Calculated properties

DFT (PBEsol) predicts that Al4SbAsBi2 [No. 82] has a ΔEf of -0.07 eV/atom.
r2SCAN meta-GGA predicts that In2MgPd3 [No. 164] has a ΔEf of -0.66 eV/atom.